Computed values

Ag3Ga2InSe6 in I-4 was studied in PBEsol+D3(BJ) (remark: doubtful: it includes the strain energy of another functional's geometry), where its enthalpy of formation equals -0.26 eV/atom.
Within r2SCAN, CsInTe2 in Ama2 is found to have an enthalpy of formation of -0.88 eV/atom.
Within HSE06, Hf2Mn in I4/mmm is found to have an enthalpy of formation of 0.42 eV/atom.
Within LDA, CoGeNi3Si in P3m1 (remark: doubtful: it includes the strain energy of another functional's geometry) is found to have an enthalpy of formation of -0.43 eV/atom.
N2OTaY in Fmmm was studied in PBEsol, where its enthalpy of formation equals -1.98 eV/atom.
AgAl5NiRh in P3m1 was studied in r2SCAN, where its enthalpy of formation equals -0.44 eV/atom.
Bi2Cs3K3 in P3m1 was studied in r2SCAN, where its enthalpy of formation equals -0.51 eV/atom.
Within HSE06, C3NNb2V2 in R-3m is found to have an enthalpy of formation of -0.68 eV/atom.